First-principles data

Formula, Space group, System, Functional, Remark, Surface energy [J/m2]
SnCdTlKTe4, No. 23, "(010)-oriented surface, 12.6 Å film", hybrid DFT (HSE06), -, 0.13
ZnWO4, P21/c, "(001) surface, 10.3 Å film", DFT (r2SCAN), -, 0.73
Ir2CuZn, P4mm, "(110) surface, 3.8 Å film", PET-OMAD-S (machine-learned potential), -, 2.38
Ac2MgO4, No. 139, "(100)-oriented surface, 5.9 Å film", MACE-MPA-0 (machine-learned potential), -, 1.19
ZnTiN2, Pna21, "(010) surface, 13.0 Å film", r2SCAN+rVV10, -, 2.02
CeRuSiH, P4/nmm, "(101) surface, 10.7 Å film", DFT-PBEsol, -, 1.98
Al2NP, No. 8, "(010)-oriented surface, 5.2 Å film", DFT-PBEsol, -, 1.21
Au3Sc, No. 59, "(100)-oriented surface, 4.8 Å film", WC, -, 1.38
SnHfS3Se, No. 44, "(110)-oriented surface, 10.4 Å film", DFT-PBEsol, -, 0.40
NbTaGe, No. 62, "(001)-oriented surface, 12.7 Å film", BEEF-vdW, doubtful: it includes the strain energy of another functional's geometry, 2.26
SnIn3, No. 221, "(111)-oriented surface, 5.4 Å film", PET-OMat-S (machine-learned potential), -, 0.33
CuAg3La4, No. 123, "(110)-oriented surface, 7.8 Å film", hybrid DFT (HSE06), doubtful: it includes the strain energy of another functional's geometry, 0.80